First-principles data

ferroelectric LiNbO3 (R3c), (11-20)-oriented surface, 10.3-Å-thick slab; PBE (remark: doubtful: it includes the strain energy of another functional's geometry); surface energy 1.01 J/m2
SnSi5Ge3C3 (Pm); PBE (remark: doubtful: it includes the strain energy of another functional's geometry); E_form 0.29 eV per atom